Formula; Symmetry; Case; Method; Remark; Result
adsorbed CF2C(O)CC(CF2)O on the Al/Cu-terminated (001) facet of the η2 phase of CuAl (lattice parameters a > c > b); -; -; rev-vdW-DF2; -; "net atoms-in-molecules (AIM) charge of the adsorbate -2.82 e; work function change upon adsorption at one adsorbate per 1.48 nm² 0.87 eV; largest harmonic frequency of the adsorbed species 1567 cm-1"
initially bare cubic TaN(100), then modified (N replaced by 3 Cl: 2.6 per nm²); -; recoil ejection of Cl from the surface, T = 0 K, cell area A = 0.77 nm², outward recoil ⊥ surface, outermost Cl bound to 1 surface Ta; r2SCAN molecular dynamics; "not checked against measurements; r2SCAN probably overstates the slab's magnetism; from the kinematics of one elastic head-on hit from behind, so not a sputtering threshold"; "He ion energy required to give the threshold recoil in a head-on elastic collision 11.9 eV; Ne ion energy required to give the threshold recoil in a head-on elastic collision 4.71 eV; Ar ion energy required to give the threshold recoil in a head-on elastic collision 4.37 eV; Kr ion energy required to give the threshold recoil in a head-on elastic collision 5.21 eV; Xe ion energy required to give the threshold recoil in a head-on elastic collision 6.50 eV; critical electron-beam energy for recoil ejection 66.1 keV"
isolated pyridine adduct LaCl3(py) with one Cl atom split off to give LaCl2(py); -; py: pyridine; ωB97M-V//ωB97X-D3(BJ); not checked against measurements; bond dissociation energy at 0 K 5.05 eV
hydroxylated bixbyite In2O3(111), with 3.4 bridging OH per nm²; -; "surface O atom (bonded to H and 2 In; donating an H bond to O; 0.6 Å below the adsorbate-free surface's top heavy atom) beside reacted SiMe3Cl (split into C3H9Si (on O) and Cl (on In)), coverage 0.56 per nm²"; r2SCAN ΔSCF on r2SCAN+rVV10 geometries; "its lab check passed, but had no case like this; other products may be lower"; "EB(O 1s) (adsorbate-free surface E_vac = 0, calibrated to one experimental line) 534.93 eV; oxygen 1s core-electron binding energy shift (ΔCEBE) from the same level in the substrate 1.06 eV; O 1s XPS shift due to initial-state effects, measured from the substrate's own peak 0.32 eV; core-hole screening contribution to the O 1s BE shift relative to the substrate signal 0.74 eV"
gaseous NEt2; -; name: diethylaminyl radical; binary-encounter-Bethe (BEB) theory on G0W0 levels//ωB97X-D3(BJ); this method missed its lab check; σ_max (total electron-impact ionization) 14.0 Å²
a-InGaZnO (In:Ga:Zn = 1:2:1); -; "O atom (bonded to 1 In and 2 Ga; 3.56 Å from the defect) (the lower in coupling of 2 such) at an O vacancy holding two H (charge +2; as one H on metal and a hydroxyl; the missing O was bonded to 1 In, 1 Ga and 1 Zn; nearest metals Zn at 1.9 Å, Ga at 2.1 Å, In at 2.9 Å, Ga at 3.3 Å and Ga at 3.3 Å)"; HSE06 on r2SCAN geometries; "such values missed their lab check; a learned potential made the glass; the sign means little, as η is near 1"; ¹⁷O NMR quadrupolar coupling parameter C_Q 3.93 MHz
gaseous SiI(NMe2)2; -; name: bis(dimethylamido)iodosilicon; CCSD(T)//ωB97X-D3(BJ); not checked against measurements; "vertical IP 6.88 eV; adiabatic IP 5.71 eV; electron affinity at the fixed neutral geometry 0.96 eV; adiabatic EA 2.03 eV; vertical detachment energy of the anion 2.84 eV"
interstitial O near the interface of amorphous Al2O3 on amorphous SiO2; -; 3.4 Å into the amorphous Al2O3 from interface 1, bonded to 1 O + 1 Si at charge +1, bonded to 2 Si at charge -2; TASK; "one site in one model; includes a wider rearrangement of the stack; the defect moves or rebonds away from this site; not converged with the cell's size; an unsure charge correction; its depth differs with its charge; the same calculation in HSE06 missed its lab check"; spacing of the (q/q−1) and (q+1/q) charge transition levels, U_eff = ε(q/q−1) − ε(q+1/q), at q = -1 -3.43 eV
Au interstitial in a-Ta4N5; -; starting positions at the largest voids, after relaxation, mean over sites; RPBE on r2SCAN geometries; "the same calculation in r2SCAN missed its lab check; a learned potential made the glass; an estimate, as the glass settled further at some sites; single hops understate the barrier to diffusion"; E_sol at the TS of the minimum-barrier hop (vs. bulk Au) 3.34 eV
gaseous SiF2(OH)2; -; name: difluorodihydroxysilane; binary-encounter-Bethe (BEB) theory on G0W0 levels//ωB97X-D3(BJ); not checked against measurements; "total ionization cross section at an incident electron energy of 200 eV 7.35 Å²; total ionization cross section at an incident electron energy of 500 eV 4.74 Å²; total ionization cross section at an incident electron energy of 1000 eV 2.98 Å²"
IGZO (InGaZnO4); P2/m; vacancy-tungsten pair (V_Zn–W_In), ordered cation arrangement, at the In site with 6 O nearest neighbours, mean distance 2.19 Å, net magnetization 0 μB in charge state +1 and 1 μB in charge state 0; HSE06 + one-dimensional multiphonon theory; "other routes probably dominate; such values missed their lab check badly, and real capture can be far faster"; "σn (direct multiphonon, 300 K, q = +1) 8.6e-17 cm²; σn (direct multiphonon, 150 K, q = +1) 2.8e-17 cm²; σn (direct multiphonon, 450 K, q = +1) 1.5e-16 cm²; electron capture coefficient Cn at 300 K by direct multiphonon capture, initial charge state +1 2e-09 cm³/s; thermal activation energy of σn near 300 K, electron capture at q = +1 0.04 eV"
iridium monosilicide (IrSi); Pnma; germanium diffusion by exchange with a vacancy, Si-substitutional, in a pair with V_Si, axes chosen so that c > a > b, rich limits at Δμi = 0 or zero vacancy formation energy, whichever is reached first, without other compounds; PBEsol on r2SCAN geometries; "the same calculation in r2SCAN missed its lab check; diffusion in real samples may be far faster"; "activation energy of diffusion with equilibrium vacancies, Ir-rich 3.40 eV; activation energy of diffusion with equilibrium vacancies, Si-rich 4.86 eV"
aqueous equilibrium [Cd(SO4)(H2O)5] + SO4²⁻ ⇌ [Cd(SO4)2(H2O)4]²⁻ + H2O; -; ligand, in any protonation state: sulfate; r2SCAN-D4/SMD//B3LYP-D4 with 12 explicit outer waters; "the same calculation in ωB97M-V/SMD missed its lab check; the method's mean absolute error on like measurements is 2.9 log units"; log stability constant (log₁₀ K) at 25 °C -1.4
transition state of the gas-phase ligand exchange Ni(acac)2 + SiH3N(CH3)2 → Ni(N(CH3)2)(acac) + SiH3OC(CH3)(CHC(CH3)(O)); -; "triplet path, step 1 of 2; acac: acetylacetonate"; ωB97X-D3(BJ); -; "Si-O internuclear distance for the bond formed in going from reactants to products 1.77 Å; silicon-oxygen bond order from Mayer analysis for the bond that the reaction forms 0.72"
cyclo[C(CH2)CHCHCHCH] on the Al-terminated (110) surface of D0₂₃ ZrAl3; -; -; optB88-vdW//rev-vdW-DF2; the same calculation in rev-vdW-DF2 missed its lab check on binding energies; "adsorption Gibbs free energy ΔG_ads(T, p) at T = 200 °C and p = 10 Pa, harmonic approximation -0.68 eV; adsorption Gibbs free energy ΔG_ads(T, p) at T = 300 °C and p = 10 Pa, harmonic approximation -0.42 eV; adsorption Gibbs free energy ΔG_ads(T, p) at T = 400 °C and p = 10 Pa, harmonic approximation -0.16 eV"
one As atom replacing one Al atom 2.9 Å under the Al-terminated (100) face of NiAl; -; -; r2SCAN+rVV10 on rescaled rev-vdW-DF2 geometries; "the same calculation in rev-vdW-DF2 missed its lab check on pure metals; reference state: run without spin, though it may be magnetic"; E_segr from a like site at 5.7 Å depth to this site (negative if exothermic) 0.08 eV
bismuth telluride (Bi2Te3); R-3m; cleavage fracture on (0001) planes, tetradymite structure, cleaved between atomic planes 2.97 Å apart, Te-terminated on both sides; optB88-vdW on rescaled r2SCAN+rVV10 geometries; not checked against measurements; "ideal work of separation to form two surfaces relaxed with (1×1) periodicity 0.329 J/m²; unrelaxed work of separation (both surfaces combined) 0.329 J/m²; peak traction for rigid separation, estimated at the r2SCAN+rVV10 peak opening 1.24 GPa"
a shorted capacitor of polar (Pca21) Hf0.5Zr0.5O2 (111) between Ir(111) electrodes; -; 6 cation planes thick, ordered alloy, fcc Ir strained to fit the film, abrupt single-domain model, polarization counted from cubic fluorite, polarized from bottom to top, with one O vacancy just under cation plane 2 from the bottom (by its place in the cubic fluorite), on a site that is threefold in the bulk, one per 45 Å², neutral cell; r2SCAN+rVV10; "not checked against measurements; the defect may be spread over several sites"; "defect-induced Bader electron gain of the bottom electrode's own atoms 0.83; number of electrons donated by the defect to the top electrode's own atoms (Bader analysis) 0.03"
Zn3MgSe4; P-43m; ruthenium substitutional on magnesium (Ru_Mg), atomically ordered alloy; r2SCAN meta-GGA; this charge state isn't settled; Bader charge on Ru for defect charge state q = 0 0.65 e
diffusion of the pair of substitutional Cu and a vacancy on Si sites along the Σ11 (113)[1-10] symmetric tilt grain boundary in fluorite NiSi2; -; -; r2SCAN meta-GGA; not checked against measurements; "migration barrier along [1-10] 1.34 eV; migration barrier along [33-2] 2.07 eV; migration barrier along the easiest direction, referenced to bulk -0.30 eV; migration barrier in the easiest direction minus the bulk's, plus the segregation energy 0.09 eV"
free-molecule process WCl5(thf) + e⁻ → WCl4(thf)⁺ + Cl⁻ + e⁻; -; thf: tetrahydrofuran; r2SCAN-D4//ωB97X-D3(BJ); not checked against measurements; thermodynamic threshold (T = 0 K) 6.47 eV
platinum silicide (PtSi); Pnma; MnP-type, b < a < c, uniaxial tension along [100], all other stress components relaxed; r2SCAN meta-GGA; "this method missed its lab check; in r2SCAN the structure is unstable, or nearly so, even before it's strained; earlier instabilities weren't tested"; theoretical tensile strength, taken at the first true-stress peak 9.85 GPa
polar Pca2₁ Hf0.25Zr0.75O2 containing Al on 12.5% of cation sites together with compensating O-site vacancies on 3.12% of O sites; -; zero external stress, random alloy modelled by one Zr21Hf7Al4O62 SQS; r2SCAN+rVV10; a more distorted form of the stress-free polar phase is lower; "effective coordination of Al atoms 4.9; average first-shell bond length of Al 1.884 Å; effective coordination of Zr atoms 6.4; average first-shell bond length of Zr 2.131 Å; effective coordination of Hf atoms 6.2; average first-shell bond length of Hf 2.103 Å"
one Fe adatom at the A step of Ni(111), the step with a square microfacet; -; -; transition-state theory on r2SCAN+rVV10 with RPBE's prefactor; this method missed its lab check on barriers; "rate constant k(25 °C) per path for descent of the step by hopping 2.6 s⁻¹; rate constant k(100 °C) per path for descent of the step by hopping 640 s⁻¹; rate constant k(250 °C) per path for descent of the step by hopping 340000 s⁻¹; rate constant k(400 °C) per path for descent of the step by hopping 1.1e+07 s⁻¹"